Computed values

We ran r²SCAN molecular dynamics on the recoil ejection of SiCl(NH2) from the surface of rearranged amorphous Si3N4 with NH2 and NH, then modified by adding 3.4 HCl per nm² (single trajectory, recoil energy 17.62 eV, whole SiCl(NH2) group kicked along the outward surface normal, 2 Si–N bonds to the surface, group's Si atom 1.89 Å below the topmost atom, 1.16 nm² cell, 0 K) (remark: a learned potential made the glass) and found that its atomic-sphere magnetic moment of the SiCl(NH2) group at t = 8.23 fs is 0.00 Bohr magnetons, its atomic-sphere magnetic moment of the SiCl(NH2) group at t = 16.82 fs is 0.00 Bohr magnetons, its atomic-sphere magnetic moment of the SiCl(NH2) group at t = 27.31 fs is 0.00 Bohr magnetons, its atomic-sphere magnetic moment of the SiCl(NH2) group at t = 40.81 fs is 0.43 Bohr magnetons, its atomic-sphere magnetic moment of the SiCl(NH2) group at t = 56.99 fs is 0.27 Bohr magnetons and its atomic-sphere magnetic moment of the SiCl(NH2) group at t = 74.47 fs is 0.11 Bohr magnetons.